compound, space group, case, lab value, theory, remark, result
Cd₄NaP₃, R3̄m, "(112̄0) face, 4.3 Å film", -, r²SCAN, -, electron affinity 2.6 eV
CoWGe, Pnma, -, -, r2SCAN+rVV10, -, volume 13 Å³/atom
FeNb₃, P4/mmm, -, -, PBEsol+DMFT, -, largest lasting moment of a d shell in the paramagnet 0.499 μB; largest instantaneous moment of a d shell 1.873 μB; mass enhancement of the quasiparticles 1.428
Al₂In₂PAs₃, Cmm2, -, -, rSCAN, -, hole mass (harmonic mean over directions) 0.200 m_e
CdFrP, P4/nmm, -, -, PBEsol, -, elastic constant C33 17.45 GPa; elastic constant C44 13.82 GPa; Poisson's ratio (Hill average) 0.191; longitudinal speed of sound in a polycrystal 2.435 km/s; transverse speed of sound in a polycrystal 1.505 km/s; elastic Debye temperature 159.0 K
Y₂MgO₄, Imma, "neutral Mg_Y defect (6-fold site), 28-atom cell", -, HSE06, -, theoretical widest gap near the Fermi level 4.665 eV; theoretical gap between filled and empty levels 0.000 eV; net spin moment of the cell 1 μB; largest spin moment on one atom 0.252 μB
GaYF₆, Fm3̄m, "(001) face, 12.2 Å film", -, HSE06, -, surface energy 0.7 J/m2
ordered Ga₀.₈Al₀.₂Sb, I4̄m2, "neutral V_Al defect, 50-atom cell, from the pure elements", -, PET-OMAD-S+D3(BJ) (machine-learned potential), -, formation energy 1.8 eV
Y2NiAs2, P63/mmc, "(11-20) surface, 4.0 Å film", -, PBEsol+DMFT, -, largest lasting moment of a d shell in the paramagnet 0.027 μB; largest instantaneous moment of a d shell 0.951 μB
MgNi2Si2, I4/mmm, "(100) surface, 11.4 Å film", -, HSE12s, -, density of states within about 0.2 eV of the Fermi level 0.339 states/eV per atom
Ga₃ZnIr₄Ca₂, P4̄m2, -, -, LDA, doubtful: it includes the strain energy of another functional's geometry, formation energy -0.5 eV/atom
Al₂Ga₄BP₇, R3m, "Ge_Al defect (site 2 of 2), 1 in 6", -, PBEsol, doubtful: it relaxed to a cell whose proportions differ from the given one's by over 8%, net spin moment of the cell 0.493 μB; largest spin moment on one atom 0.059 μB
Ti₂Zr₂C₃, C2/m, "(010) face, 6.5 Å film", -, SevenNet-l3i5 (machine-learned potential), -, surface energy 2.6 J/m2
CuInS2, -, "(010) film, about 8 Å thick (on the ordered crystal's own axes), with Se for the outermost S", -, HSE06, -, ionization potential 5.9 eV
PdIrBaO₆, P312, -, -, PBEsol, -, bulk modulus 93 GPa
Al₉NiPt₅, P3m1, "neutral V_Al defect (site 4 of 9), 45-atom cell, from the pure elements", -, optB86b-vdW, doubtful: it includes the strain energy of another functional's geometry, formation energy 2.2 eV
Ti₃AsSe₃, P6₃/m, "(0001) face, 8.8 Å film", -, r2SCAN+rVV10, -, density of states within about 0.2 eV of the Fermi level 1.032 states/eV per atom
Mo₂Ti₂NbS₁₀, Cm, "neutral V_S defect (site 4 of 10), 30-atom cell, from the pure elements", -, PET-OMAD-S (machine-learned potential), doubtful: it includes the strain energy of another functional's geometry, formation energy 2.5 eV
Mn₄UP₂, P4₂/mnm, "(100) face, 3.5 Å film", -, LDA, doubtful, surface energy 3.0 J/m2
ordered In₀.₂Ga₀.₈Sb, Imm2, -, -, MACE-MPA-0+D3(BJ) (machine-learned potential), -, transverse speed of sound in a polycrystal 2.057 km/s; elastic Debye temperature 220.7 K
δ-GaSe, P6₃mc, "2D sheet, 3 layers", GaSe (phase not stated): electron affinity 3.35 eV, r2SCAN+rVV10, -, electron affinity 3.8 eV
TaSi₆C₇, R3m, "Ge_C defect (site 7 of 7), 14.3% Ge", -, PBEsol, -, density of states within about 0.4 eV of the Fermi level 0.236 states/eV per atom
ZrHf₂Al₄C₆, R3m, "B_C defect (site 2 of 6), 1 in 24", -, r2SCAN+SOC, doubtful: it includes the strain energy of another functional's geometry, substitution energy 2.3 eV
NiCsC₃N₃S₃, P2₁/c, "neutral V_N defect (site 2 of 3), 44-atom cell", -, r2SCAN+rVV10, -, net spin moment of the cell 7 μB; largest spin moment on one atom 1.594 μB